Q: What does PBEsol on r2SCAN+rVV10 geometries give for a polar o-phase (Pca21) ZrO2 (111) film with 6 layers of metal ions and vacuum on both sides (polarization along the c axis, 1×2 cell, 2 added OH⁻ ions on the positive face and 2 added H⁺ ions on the negative face, 1 Si_Zr in the 92 Å² cell, dopants in the middle layers) (remark: not checked against measurements; sensitive to the arrangement of H; its sign can depend on which middle layer the dopants took)?
A: The change in vacuum-level discontinuity on dopant incorporation (surface with positive polarization charge minus surface with negative polarization charge) is -0.36 eV.

Q: What does rev-vdW-DF2 give for solid C7H20BNSi (SMILES [BH3-][N+]1([Si](C)(C)C)CCCC1) (molecular solid, space group: P21/c, formula units per primitive cell: 4)?
A: The mean distance between bonded boron and nitrogen atoms is 1.628 angstrom, the mean distance between bonded silicon and carbon atoms is 1.872 angstrom, the mean distance between bonded silicon and nitrogen atoms is 1.847 angstrom, the shortest intermolecular H···H distance is 2.16 angstrom, the shortest C···H contact between neighbouring molecules is 2.86 angstrom and the shortest B···H contact between neighbouring molecules is 3.02 angstrom.

Q: What does RPBE//rev-vdW-DF2 give for Al(CH3CH(CH2)CH3)(CH2CHCH2) adsorbed on Al-terminated Ni2Al3(10-11) (remark: the same calculation in rev-vdW-DF2 missed its lab check)?
A: The ΔEf (vs. Al(s), CH4(g), H2(g)) is 5.95 eV.

Task: estimate the r2SCAN+rVV10 result for In-substituted wurtzite GaN (8.33% cation-site substitution) (biaxially strained (+2%) (0001) film, single Ga44In4N48 SQS, coherent polarization reversal through the layered hexagonal phase) (remark: not checked against measurements).
Answer: transition-state energy for polarization switching, relative to the initial polar state 470.7 meV per formula unit, energy difference between the reversed and initial states at fixed dopant positions 0.0 meV per formula unit and spontaneous polarization Ps (half the switched charge along c) 123.9 μC cm⁻²